{"formula": "EuFCl", "sg": "P4/nmm", "case": "+2% uniaxial strain along [001]", "xc": "DFT-r2SCAN", "electron effective mass [electron masses]": 0.71}
{"formula": "C10H8I2N2Pt", "sg": "C2/c", "case": "at 1 GPa", "xc": "r2SCAN+D3(BJ)", "remark": "doubtful", "electron effective mass [electron masses]": 2.59}
{"formula": "RuCo₂AgCu₄", "sg": "No. 166", "xc": "DFT-r2SCAN", "density of states within about 0.2 eV of the Fermi level [states/eV per atom]": 0.789, "spin polarisation near the Fermi level [%]": -65.66, "largest spin moment on one atom [μB]": 1.912}
{"formula": "Ga₂Se₂Te", "sg": "No. 109", "case": "under biaxial strain of -0.75% in the (001) plane", "xc": "r2SCAN+D3(BJ)", "remark": "doubtful", "electron effective mass [electron masses]": 0.40}
{"formula": "V₂Cr₃", "sg": "No. 139", "case": "under biaxial strain of -2% in the (001) plane", "xc": "PET-OMat-S (machine-learned potential)", "volume [Å³ per atom]": 11.9}
{"formula": "Mg3CdF8", "sg": "Cmmm", "case": "+1.5% biaxial strain in the (100) plane", "xc": "DFT-PBEsol", "energy relative to the unstrained cell [meV/atom]": 2.829, "mean in-plane stress, positive in tension [GPa]": 3.010}
{"formula": "UAuAs₂", "sg": "No. 129", "xc": "DFT-r2SCAN", "volume [Å³ per atom]": 20.5}
{"formula": "Li3CuF6", "sg": "R3", "xc": "DFT-PBEsol", "remark": "doubtful: the cells may be in different spin or electronic states, so their differences needn't come from the stated change", "magnetic moment [μB per atom]": 0.20}
{"formula": "CuAlF₄", "sg": "No. 215", "case": "at 2 gigapascals", "xc": "DFT-PBEsol", "electron effective mass [electron masses]": 0.52}
{"formula": "HgGeSe", "sg": "No. 11", "xc": "WC", "remark": "doubtful", "refractive index at 589 nm": 4.033}
{"formula": "Sr₂CN₂F₂", "sg": "No. 164", "xc": "mTASK", "theoretical smallest direct gap [eV]": 7.451}
{"formula": "FePt₂Ni", "sg": "No. 123", "case": "under biaxial strain of -1.5% in the (001) plane", "xc": "rMS-RPBEl", "density of states within about 0.2 eV of the Fermi level [states/eV per atom]": 0.643, "mean Fermi velocity [10⁵ m/s]": 4.242, "spin polarisation near the Fermi level [%]": -53.98, "largest spin moment on one atom [μB]": 3.330, "energy relative to the unstrained cell [meV/atom]": 6.937, "mean in-plane stress, positive in tension [GPa]": -5.528}